{"formula": "ordered Ba0.75Sr0.25", "sg": "P63/mmc", "xc": "PET-MAD-S 1.6 (machine-learned potential)", "formation energy per atom [eV atom⁻¹]": 0.02}